Crystal & Symmetry & System & Functional & Remark & Result \\
\hline
ZrAuCu4 & F-43m & +0.8% biaxial strain in the (111) plane & PET-MAD-S 1.6 (machine-learned potential) & without LO-TO splitting & highest phonon wavenumber at q = 0 (without LO–TO splitting) 330 cm⁻¹ \\
NaLi2YP2 & P-3m1 & on the lattice of NaLi2AcP2 & DFT (PBEsol) & - & softest optical mode frequency at q = 0 (negative if unstable) 86.88 cm⁻¹ \\
rhombohedral KLu₂NbO₆ (potassium lutetium niobium oxide) & R3, rhombohedral & - & r2SCAN meta-GGA & - & length of lattice vector a 5.655 angstrom; c-axis lattice parameter 15.21 angstrom; volumetric mass density 6.833 g/cm³; average distance from each atom to its closest neighbor 2.094 angstrom \\
ScGaAl2N4 & P2/m & - & HSE06 hybrid DFT & - & m_e* 0.30 mₑ \\
tetragonal ordered Sn₀.₅Ge₀.₅S₂ & P4̄2c, tetragonal & - & DFT (PBEsol) & - & E_f -0.33 eV atom⁻¹ \\
monoclinic Ag2 Cd1 Ge1 S3 Se1 & Cm, monoclinic & - & HSE06 hybrid DFT & - & average nearest-neighbor distance at the 4-coordinate Cd site 2.600 angstrom \\
HgMg3SeTe3 & P3m1 & - & HSE06 hybrid DFT & - & mean atomic volume 32.2 Å³/atom \\
trigonal S3 Se1 Ta1 W1 & P3m1, trigonal & - & HSE06+D3(BJ) & - & E_f -1.02 eV atom⁻¹ \\
Rb2Mg2PBi & P4mm & - & DFT-LDA & - & E_f -0.61 eV atom⁻¹ \\
triclinic Br3 Cl1 K1 O1 V1 & P1, triclinic & -0.75% biaxial strain in the (001) plane & r2SCAN meta-GGA & - & cell parameter along the b axis 6.684 angstrom; c-axis lattice parameter 7.302 angstrom; volumetric mass density 3.394 g/cm³; average distance from each atom to its closest neighbor 2.279 angstrom; distance from bromine to the closest atom in its first coordination shell 2.426 angstrom; longest Br bond length in the first coordination shell 2.461 angstrom \\
tetragonal Cu₂InGaSe₄ (copper indium gallium selenide) & I4̄, tetragonal & - & HSE06 hybrid DFT & doubtful: it includes the strain energy of another functional's geometry & E_mix (ref. CuInSe₂ and CuGaSe₂, both I4̄2m) -4.422 meV atom⁻¹ \\
tetragonal F1 N1 Zn2 & I4₁/amd, tetragonal & - & PET-MAD-S 1.6 (machine-learned potential) & - & E_f -0.96 eV atom⁻¹ \\